Computed values

Within DFT-r2SCAN, Pd5Hf (space group Cmmm) is found to have an atomic volume of 15.6 A^3/atom.